First-principles data

| Crystal | Symmetry | System | Method | Remark | Result | measured |
|---|---|---|---|---|---|---|
| monoclinic ordered In$_{0.5}$GaAl$_{0.5}$O$_3$ | Cm | neutral point defect $\mathrm{In_{Ga}}$ (site 2 of 2), vs. pure elements, 30 atoms/cell | MACE-MPA-0 (machine-learned potential) | - | formation energy 1.45 eV | - |
| MgZnGe2O6 | R3 | neutral Ge vacancy (site 1 of 2), 40-atom cell | DFT-PBEsol | - | mean outward shift of the defect site's first shell of neighbours 0.227 Å; largest shift of a host atom 0.321 Å | - |
| trigonal ordered Si$_{0.75}$Ge$_{0.25}$O$_2$ | P3 | - | DFT-PBE | - | volume 16.6 Å³/atom | - |
| hexagonal RuMnAs | P$\bar{6}$2m | - | DFT-r2SCAN | doubtful: it includes the strain energy of another functional's geometry | formation energy -0.40 eV/atom | - |
| monoclinic TiS$_3$ | P2$_1$/m | 2D sheet, 2-layer-thick film | DFT-HSE06 | doubtful: the run may have ended in a false, metastable or unconverged electronic or spin state | theoretical smallest direct gap 1.101 eV | bulk TiS3 (P21/m): band gap 1.3 eV |
| trigonal ordered HfSe$_{0.75}$Te$_{1.25}$ | P3m1 | point defect $\mathrm{Sb_{Te}}$ (site 1 of 5), 1/15 substitution | PBE+D3(BJ) | - | density of states within about 0.4 eV of the Fermi level 0.286 states/eV per atom | - |
| diamond cubic Si | - | (111) facet, d$_{slab}$ = 9.4 Å, hydrogen termination | PW91 | - | electron affinity 3.74 eV | - |
| monoclinic ordered Cd$_{0.5}$Zn$_{0.5}$Cl$_2$ | C2/m | 2D sheet, 1-layer slab | PBE+D3 | - | theoretical band gap 4.10 eV | - |
| monoclinic SnGe$_2$O$_6$ | C2/c | (001) facet, 10.6 Å thick film | DFT-HSE06 | - | ionization potential 8.50 eV | - |
| orthorhombic ordered W$_{0.25}$Mo$_{0.75}$O$_3$ | Amm2 | 2D sheet, 1-layer slab | rev-vdW-DF2 | - | mean distance to the nearest neighbour 1.804 Å; height between the outermost atoms 6.396 Å; lattice constant a 3.767 Å; lattice constant b 7.476 Å | - |
| rhombohedral TaTiCN | R3m | (11$\bar{2}$0) facet, 7.7 Å thick film | DFT-PBE | - | work function 3.63 eV | - |
| tetragonal AgLiCl$_2$ | P4/mmm | (110) facet, 10.7 Å thick film | HSE06@PBE | - | ionization potential 6.20 eV | - |